{"compound": "Hf12Te3S", "space_group": "P1", "system": "+1.2% biaxial strain in the (001) plane", "method": "HSE06", "electronic DOS in a window of about ±0.4 eV centered on the Fermi energy [states/eV per atom]": 0.478}
{"compound": "Co2NiCu", "space_group": "P21/m, monoclinic", "method": "PBEsol+DMFT", "max. long-lived d moment (PM state) [Bohr magnetons]": 0.983, "largest instantaneous d-shell magnetic moment [Bohr magnetons]": 1.636, "QP mass enhancement": 2.414}
{"compound": "carbon diselenide", "space_group": "P42/mnm, tetragonal", "system": "pressure: 1.5 GPa", "method": "rev-vdW-DF2", "average electron effective mass [mₑ]": 0.68}
{"compound": "GaAlAsSb", "space_group": "P2/m, monoclinic", "system": "fixed GaAlPSb cell", "method": "HSE06", "theoretical bandgap energy [eV]": 0.00}